DFT results

SiO2(101) (α-cristobalite, 4.9 single silanols/nm²), band of the bend of OH bonded to Si (the higher in wavenumber of 2 such; one mode per cell) at the reacting site before the step Al-O-H* + Hf(NMe2)4 → Al-O-Hf(NMe2)3* + HNMe2 (earlier: AlMe3 monomer binds at O-H and loses Me as CH4, then H2O replaces the grafted group's Me with OH, releasing CH4 (twice)), supercell cross-section 1.6 nm²
functional: r²SCAN+rVV10
remark: such values missed their lab check in r2SCAN+rVV10
harmonic frequency ω: 1082 1/cm
harmonic frequency with H replaced by D: 801 1/cm